DFT results

Li5HCl4 (space group No. 139), ε_[110] = -1%, uniaxial | r²SCAN | volume per atom 15.3 Å³ per atom
Ba4BiO6 (barium bismuth oxide) (space group No. 167), (10-10) plane strained biaxially by +1.2% | optPBE-vdW | electronic DOS in a window of about ±0.4 eV centered on the Fermi energy 0.236 states/eV per atom